Sr3WO6 [Fm-3m]
functional: r2SCAN meta-GGA
heat of formation: -2.85 eV/atom

LuZrPt2Pb [P42/mnm], no spin
functional: r2SCAN meta-GGA
heat of formation: -1.03 eV/atom

ScMn6Ge4Sb2 [P6/mmm]
functional: r2SCAN meta-GGA
heat of formation: -0.17 eV/atom

ScSbO4 [I-4]
functional: HSE06 hybrid DFT
heat of formation: -2.13 eV/atom

ZnGeS2 [P63mc]
functional: r2SCAN meta-GGA
heat of formation: -0.53 eV/atom

alpha-Mg3Bi2 [P-3m1]
functional: HSEsol
heat of formation: -0.34 eV/atom
measured: formation enthalpy = -132 kJ/mol (298 K, Knudsen effusion mass spectrometry)

vacancy-ordered double perovskite cesium hexachlorotungstate(IV)
functional: r2SCAN+U
heat of formation: -1.71 eV/atom
measured: formation enthalpy = -1446 kJ/mol (298 K, combustion calorimetry)

Ti4Nb2Te6Se3 [Cm]
functional: r2SCAN+D4
heat of formation: -0.86 eV/atom